DFT results

| compound | space group | case | theory | calculated band gap Eg [eV] |
|---|---|---|---|---|
| cubic B₂Mg₃N₄ | I2₁3 | - | HSE06 hybrid DFT | 4.7 |
| monoclinic SSe₂ | C2 | - | HSE06 hybrid DFT | 2.1 |
| Mg2RuCl6 | R-3 | - | HSE06 hybrid DFT | 3.7 |
| hexagonal As₂InO₆ | P6₃ | start: r²SCAN | GW (G0W0 from r2SCAN) | 5.2 |